When phosphorus diffusion via O-Si⁴⁺-O around site 79 in amorphous SiO2 model A (Si-O-Si bond angles of 137° and 138°) is calculated with PET-MAD (a learned potential), the formation energy relative to the atom in crystalline Si is 3.37 eV and the energy change in the hop is 0.047 eV.